Compound & Case & Functional & Si-Si separation at the saddle point (bond formed in the reaction) [Å] & Si–H separation at the saddle point for the bond that forms [Å] & d_TS(Si–H) of the bond cleaved in the reaction [Å] & Si-Si separation in the transition state, bond broken in the reaction [Å] & Lower bound on ν_imag of the transition state [cm⁻¹] & Zero-point vibrational energy (ZPVE) correction to the transition-state energy vs separated reactants [eV] \\
\hline
Si(110) at 1 ML H coverage (one H on every top-layer Si) & reaction Si-H* + Si3H8 → Si-SiH3* + SiH3(SiH3), 1.25 nm² cell & r2SCAN+rVV10 & 2.50 & 1.84 & 2.02 & 2.45 & 798 & -0.03 \\